According to PBEsol, monoclinic Sc8Pd4AgHgIn2 (P2/m, No. 10) has a mean density of states in a window of roughly ±0.4 eV centred on E_F of 0.842 states/eV per atom and a formation energy referenced to the R-3m phases of Sc4Pd2AgIn and Sc4Pd2HgIn of 0.228 meV atom⁻¹.
According to r2SCAN+SOC, Ga substituting for Sn (site 1 of 2) in TiPt12Sn3 (P4/mmm) (1 in 6) has a mean density of states in a window of roughly ±0.4 eV centred on E_F of 0.358 states/eV per atom.
According to HISS, neutral Ge on the Se site (site 1 of 3) in tetragonal La8GeSe7 (I4/mmm, No. 139) (periodic cell with 32 atoms) has a mean density of states in a window of roughly ±0.4 eV centred on E_F of 0.376 states/eV per atom.
At the HSE06 level, P replacing Se (site 3 of 3) in monoclinic In6GaTe4Se3 (Cm, No. 8) (substituted fraction x = 1/9) shows a mean density of states in a window of roughly ±0.4 eV centred on E_F of 0.290 states/eV per atom.
At the PBEsol level, a neutral Y-on-Al antisite in YAlSn2 (P4/mmm) (32-atom cell) shows a mean density of states in a window of roughly ±0.4 eV centred on E_F of 0.477 states/eV per atom.
According to r2SCAN, S replacing N (site 2 of 6) in monoclinic Hf6ZrCN6 (Cm, No. 8) (substituted fraction x = 1/18) has a mean density of states in a window of roughly ±0.4 eV centred on E_F of 0.278 states/eV per atom.
According to LDA, A15 V3Pd has a mean density of states in a window of roughly ±0.4 eV centred on E_F of 1.352 states/eV per atom.
According to WC, a freestanding sheet of TaW2S4Se2 has a mean density of states in a window of roughly ±0.4 eV centred on E_F of 0.325 states/eV per atom.
According to PBEsol, monoclinic VPt4 (C2/m, No. 12) has a mean density of states in a window of roughly ±0.4 eV centred on E_F of 1.123 states/eV per atom.
At the r2SCAN+SOC level, a neutral vacancy on the Mg sublattice (site 2 of 5) in tetragonal CaMg14Zr (P4/mmm, No. 123) (periodic cell with 32 atoms) shows a mean density of states in a window of roughly ±0.4 eV centred on E_F of 0.568 states/eV per atom.
At the HISS+SOC level, hexagonal Ba2Ga3Ge (P6/mmm, No. 191) shows a mean density of states in a window of roughly ±0.4 eV centred on E_F of 0.334 states/eV per atom and a formation energy referenced to the P6/mmm phases of BaGa2 and BaGe2 of -86.15 meV atom⁻¹.
At the PBEsol level, Zn substituting for Au (next to 6 Bi and 2 Cu) in Au2Cu4Sn3Bi3 (P3m1) (1 in 6) shows a mean density of states in a window of roughly ±0.4 eV centred on E_F of 0.405 states/eV per atom.
At the r2SCAN+SOC level, a neutral vacancy on the Mo sublattice (site 2 of 3) in trigonal V3Mo5N8 (P-3m1, No. 164) (periodic cell with 32 atoms) shows a mean density of states in a window of roughly ±0.4 eV centred on E_F of 0.455 states/eV per atom.
At the optPBE-vdW level, L12 NbIr3 shows a mean density of states in a window of roughly ±0.4 eV centred on E_F of 0.461 states/eV per atom.
At the PBEsol level, a neutral vacancy on the C sublattice (site 1 of 4) in trigonal SnSi3C2Ge2 (P3m1, No. 156) (periodic cell with 48 atoms) shows a mean density of states in a window of roughly ±0.4 eV centred on E_F of 0.195 states/eV per atom.
According to MGGAC, tetragonal Hf5SnSb2 (I4/mcm, No. 140) has a mean density of states in a window of roughly ±0.4 eV centred on E_F of 0.648 states/eV per atom.